[harmonic transition-state theory on optB88-vdW//rev-vdW-DF2] H-abstraction step Mo((CH₃)₃CN)2(N(CH₃)₂)2* → Mo((CH₃)₃CN)2(CH₃NCH₂)(N(CH₃)₂)* + H* on Mo(321) with a NH precoverage of 9.0 per nm², cell cross-section 1.67 nm^2 (remark: the same calculation in rev-vdW-DF2 missed its lab check on clean surfaces' barriers; the layer rearranges into a higher form than its reference, and a lower one may exist; it may split as it lands; the search may have missed a lower arrangement of the layer; may be too fast, as any rise to the separated fragments isn't counted): log10 k_fwd (s⁻¹) at 200 °C = 7.9, log10 k_fwd (s⁻¹) at 300 °C = 9.0, log10 k_fwd (s⁻¹) at 400 °C = 9.9